| compound | case | functional | remark | result |
|---|---|---|---|---|
| Sb in place of one Si atom 2.8 Å below the Si/Ti-terminated C54-TiSi2(131) surface | axes a < b < c | rev-vdW-DF2 | this method missed its lab check on pure metals | substitution energy (Sb taken from gaseous SbH3 minus 3/2 H2, Si returned to solid Si) -0.34 eV; segregation energy (from the like site 4.6 Å deep, negative if this site is favored) 0.07 eV |
| single Mg-for-Si substitution 3.3 Å under the mixed Ni–Si termination of NiSi(010) | axes b < a < c | BEEF-vdW on rescaled rev-vdW-DF2 geometries | the same calculation in rev-vdW-DF2 missed its lab check on pure metals | substitution energy (Mg taken from solid Mg, Si returned to solid Si) 0.54 eV; segregation energy (from the like site 5.0 Å deep, negative if this site is favored) -0.18 eV |
| one Ir_Ti substitutional defect at 4.2 Å depth under the TiN(100) surface | - | rev-vdW-DF2 | this method missed its lab check on pure metals | substitution energy (Ir taken from solid Ir, Ti returned to solid Ti) 6.93 eV |
| Hf on Ru's site in amorphous Ru50Zr50 | mean over sites | r²SCAN | not checked against measurements; a learned potential made the glass | substitution energy (against bulk Hf and bulk Ru) 0.80 eV |
| single Ir_Si defect 4.1 Å beneath the Si-terminated NbSi2(10-12) surface | - | RPBE on rescaled rev-vdW-DF2 geometries | the same calculation in rev-vdW-DF2 missed its lab check on pure metals | substitution energy (Ir taken from solid Ir, Si returned to solid Si) 1.37 eV |
| single zirconium atom substituted into the copper lattice 3.7 Å beneath the (110) face | - | r2SCAN+rVV10 on rescaled rev-vdW-DF2 geometries | the same calculation in rev-vdW-DF2 missed its lab check on pure metals | substitution energy (Zr taken from solid Zr, Cu returned to solid Cu) 0.65 eV |
| Rh substituting for one Al atom at a depth of 4.9 Å in Al/Sc-terminated Al3Sc(111) | - | r2SCAN+rVV10 on rescaled rev-vdW-DF2 geometries | the same calculation in rev-vdW-DF2 missed its lab check on pure metals | substitution energy (Rh taken from solid Rh, Al returned to solid Al) -0.93 eV |
| silver replacing one silicon atom in the outermost layer of the (210) surface of TiSi terminated by silicon and titanium | axes b < c < a | BEEF-vdW on rescaled rev-vdW-DF2 geometries | the same calculation in rev-vdW-DF2 missed its lab check on pure metals | substitution energy (Ag taken from solid Ag, Si returned to solid Si) 2.04 eV; segregation energy (from the like site 5.0 Å deep, negative if this site is favored) -0.69 eV |
| rhodium replacing one cobalt atom in the outermost layer of the (110) surface of CoSi2 terminated by cobalt and silicon | - | RPBE on rescaled rev-vdW-DF2 geometries | the same calculation in rev-vdW-DF2 missed its lab check on pure metals | substitution energy (Rh taken from solid Rh, Co returned to ferromagnetic solid Co) -0.84 eV; segregation energy (from the like site 3.8 Å deep, negative if this site is favored) -0.78 eV |
| single Rh_Mo defect on a site 4.0 Å under the stepped (321) surface of Mo | - | RPBE on rescaled rev-vdW-DF2 geometries | the same calculation in rev-vdW-DF2 missed its lab check on pure metals | substitution energy (Rh taken from solid Rh, Mo returned to solid Mo) 0.46 eV |
| Au on Ti's site in amorphous Ru50Ti50 | mean over sites | r²SCAN | not checked against measurements; a learned potential made the glass; only 1 site gave a value | substitution energy (against bulk Au and bulk Ti) 0.97 eV |
| amorphous Ru70Ta30 with one Ru atom replaced by Pd | mean over sites | r²SCAN | not checked against measurements; a learned potential made the glass | substitution energy (against bulk Pd and bulk Ru) 0.19 eV |
| amorphous Ti35Al15N50 with one Ti atom replaced by Na | mean over sites | PBEsol on r2SCAN geometries | not checked against measurements; a learned potential made the glass | substitution energy (against bulk Na and bulk Ti) 2.34 eV |
| Sc substituting for one Ru atom in the top layer of the Al/Ru-terminated RuAl(110) surface | - | BEEF-vdW on rescaled rev-vdW-DF2 geometries | the same calculation in rev-vdW-DF2 missed its lab check on pure metals | substitution energy (Sc taken from solid Sc, Ru returned to solid Ru) -0.96 eV; segregation energy (from the like site 4.2 Å deep, negative if this site is favored) -1.28 eV |
| Pd in place of one Ru atom in the top plane of the Ru(10-11) surface | - | BEEF-vdW on rescaled rev-vdW-DF2 geometries | the same calculation in rev-vdW-DF2 missed its lab check on pure metals | substitution energy (Pd taken from solid Pd, Ru returned to solid Ru) -0.48 eV; segregation energy (from the like site 4.4 Å deep, negative if this site is favored) -1.06 eV |
| Zr on Ti's site in amorphous Ti35Al15N50 | mean over sites | PBEsol on r2SCAN geometries | not checked against measurements; a learned potential made the glass | substitution energy (against bulk Zr and bulk Ti) -0.03 eV |
| single Sb_Sc defect 2.6 Å beneath the Sc-terminated ScSi(010) surface | axes c < a < b | r2SCAN+rVV10 on rescaled rev-vdW-DF2 geometries | the same calculation in rev-vdW-DF2 missed its lab check on pure metals | substitution energy (Sb taken from gaseous SbH3 minus 3/2 H2, Sc returned to solid Sc) 1.96 eV; segregation energy (from the like site 4.8 Å deep, negative if this site is favored) -0.25 eV |
| amorphous Ta50Si20N30 with one Ta atom replaced by Y | mean over sites | r²SCAN | not checked against measurements; a learned potential made the glass | substitution energy (against bulk Y and bulk Ta) -0.19 eV |
| Re on Ru's site in amorphous Ru70Ta30 | mean over sites | r²SCAN | not checked against measurements; a learned potential made the glass | substitution energy (against bulk Re and bulk Ru) 0.18 eV |
| substitutional F at a lattice site 3.4 Å below the ferromagnetic Ni(100) surface | - | rev-vdW-DF2 | this method missed its lab check on pure metals | substitution energy (F taken from gaseous HF minus ½ H2, Ni returned to ferromagnetic solid Ni) 2.98 eV; segregation energy (from the like site 5.2 Å deep, negative if this site is favored) 0.01 eV |
| Pd_Si defect 1.4 Å beneath the Si-terminated MnP-type RhSi(011) surface | axes b < a < c, Pd relaxes off the site | rev-vdW-DF2 | this method missed its lab check on pure metals | substitution energy (Pd taken from solid Pd, Si returned to solid Si) 2.53 eV; segregation energy (from the like site 4.2 Å deep, negative if this site is favored) -0.48 eV |
| single Mg_Rh defect on a site 0.7 Å under the stepped (211) surface of Rh | - | rev-vdW-DF2 | this method missed its lab check on pure metals | substitution energy (Mg taken from solid Mg, Rh returned to solid Rh) -1.61 eV; segregation energy (from the like site 4.5 Å deep, negative if this site is favored) -1.01 eV |
| Pt in place of one Zr atom 4.3 Å below the Si-terminated ZrSi2(021) surface | axes c < a < b | r2SCAN+rVV10 on rescaled rev-vdW-DF2 geometries | the same calculation in rev-vdW-DF2 missed its lab check on pure metals | substitution energy (Pt taken from solid Pt, Zr returned to solid Zr) 3.14 eV; segregation energy (from the like site 4.6 Å deep, negative if this site is favored) 0.25 eV |